Computed values

At the RPBE level, CoRuSi2 (P4/mmm, tetragonal) shows a density of states N(E) averaged over approximately E_F ± 0.2 eV of 0.469 states/eV per atom. According to LDA, the pyrite-type CuS2(001) surface (11.5-Å-thick slab) has a density of states N(E) averaged over approximately E_F ± 0.2 eV of 0.430 states/eV per atom.